Computed values

compound  space group  case  method  softest optical mode frequency at q = 0 (negative if unstable) [cm⁻¹]
triclinic TaNbS₅  P1  -  MACE-MPA-0+D3(BJ) (machine-learned potential)  47.08
Sn3Ge  P-4m2  -0.8% biaxial strain in the (001) plane  GFN1-xTB (tight binding)  17.28